Q: What does DFT (PBEsol) give for 5-atom Ti cluster on the Cu(111) surface (unreacted with the surface) (remark: the same calculation in r2SCAN+rVV10 missed its lab check)?
A: The energy of the heaped or upright form less the flat-lying form is 0.39 eV.

Task: estimate the r2SCAN ΔSCF on r2SCAN+rVV10 geometries result for a C atom (bonded to 3 H and C) of gaseous (1,3-cyclohexadiene)(methylcyclopentadienyl)iridium (Ir(MeCp)(chd)) (isolated-molecule calculation) (remark: its lab check passed, but lacked some of these elements).
Answer: carbon 1s ionisation energy referred to the vacuum level and calibrated against one measured line 290.61 eV, C 1s CLS relative to C coordinated to 4 H in an isolated CH4 molecule -0.23 eV, C 1s initial-state shift vs. C bound to 4 H in CH4(g) 0.59 eV and final-state component ΔE_final of the C 1s shift from C bonded to 4 H in CH4 gas -0.82 eV

Task: estimate the optB88-vdW on rev-vdW-DF2 geometries result for an ordered monolayer of the silanetriol C8H20O3Si (O-H* + R-Si(OH)3 → O-Si(OH)2R* + H2O, R = octyl) on 4H-SiC(0001), with one OH on each top Si atom (3.49 molecules per nm², 2 per cell) (remark: this kind of calculation missed its lab check; on the hexagonally stacked one of this polytype's two terraces; such changes were mostly too negative; the silanes aren't cross-linked).
Answer: work function change upon coating (vacuum level shift, no band bending) 0.47 eV

Q: What does rev-vdW-DF2 give for interstitial Cl in the subsurface of Al-terminated θ-CuAl2(001) (1.4 Cl atoms/nm², lowest-energy site within 2.15 Å below the surface) (remark: this method missed its lab check on pure metals)?
A: The reaction energy for HCl(g) → Cl(absorbed) + ½ H2(g) (negative if exothermic) is 2.09 eV and the ΔE vs. Cl(ads) is 3.67 eV.

Q: What does transition-state theory on HSE06-D3(BJ)//r2SCAN+rVV10 give for the reaction SiH4(g) → SiH3* + H* (dissociative adsorption) at the two atoms of one dimer (bare Si and bare Si) on Br-terminated Si(001)-(2×1) except at the reaction site (2.36 nm² slab cell) (remark: r2SCAN+rVV10 missed its lab check on barriers)?
A: The common logarithm of the barrier-crossing frequency per free site, in s⁻¹, from the gas at 1 Torr and 800 °C is 4.5, the common logarithm of the barrier-crossing frequency per free site, in s⁻¹, from the gas at 1 Torr and 1000 °C is 4.3, the log₁₀ of the first-order rate constant for reaction from the adsorbed state, in s⁻¹, at 400 °C is 10.6, the log₁₀ of the first-order rate constant for reaction from the adsorbed state, in s⁻¹, at 600 °C is 11.0, the log₁₀ of the first-order rate constant for reaction from the adsorbed state, in s⁻¹, at 800 °C is 11.3 and the log₁₀ of the first-order rate constant for reaction from the adsorbed state, in s⁻¹, at 1000 °C is 11.4.

Q: What does r2SCAN with HSE06 band edges + a polaron self-interaction correction give for Zn on Ta's site in ferroelectric LiTaO3 (R3c)?
A: The zero-phonon transition energy for electron capture by the q = -2 defect is 3.76 eV, the reorganisation energy λ for electron capture by a centre of charge -2 is 1.43 eV, the average vibrational quantum for electron capture by a centre of charge -2 is 56 meV, the lower-bound estimate of the Huang–Rhys parameter S for electron trapping in charge state -2 is 25.5, the classical NMP barrier (e⁻ capture, initial charge state -2) is 0.94 eV and the 300 K emission peak width (FWHM) for capture of a CBM electron by the -2 charge state is 0.75 eV.

Q: What does PBEsol with a finer k-mesh on r2SCAN+rVV10 geometries give for a shorted capacitor of polar (Pca21) Hf0.5Zr0.5O2 (001) between Co-ended CoSi2(001) electrodes (8 cation planes thick, ordered alloy, fluorite-type CoSi2 strained to fit the film, abrupt single-domain model, polarization counted from cubic fluorite) (remark: the same calculation in r2SCAN+rVV10 missed its lab check; the electrode is strained by up to 5.1%; includes any change in the interface's bonding)?
A: The n-type SBH difference between polarization states (away from minus toward the electrode) is -1.04 eV.

Q: What does PBEsol ΔSCF on HSE06 geometries give for a Si atom (bonded to 3 O at 1.62 to 1.69 Å and 1 C at 1.85 Å; 2.6 Å from the defect's centre; 0.9 Å into the amorphous SiO2 from the interface at the C face (000-1) of 4H-SiC) at an O vacancy (charge +2; 1.7 Å into the amorphous SiO2 from the interface at the C face (000-1) of 4H-SiC) in a stack of SiO2 on the polar faces of 4H-SiC (remark: atoms' shifts narrowly missed their lab check; one small model of the interface; the frozen core made Si's shifts 12% too large in test molecules; includes this model's interface dipole)?
A: The Si 2p CLS vs. the mean BE inside defect-free 4H-SiC is 2.41 eV, the initial-state component of the Si 2p binding-energy shift, referenced to the average peak position inside pristine 4H-SiC is 1.71 eV and the final-state (FS) part of the silicon 2p photoemission line shift from the interior average of the 4H-SiC in the absence of the defect is 0.70 eV.